Q: What does PBE give for an atomically thin sheet of SnPt2Se6?
A: The theoretical Eg is 1.0 eV.

Task: estimate the HSE06 result for rhombohedral AlGaMgO4 (space group R3m, rhombohedral).
Answer: theoretical Eg 4.7 eV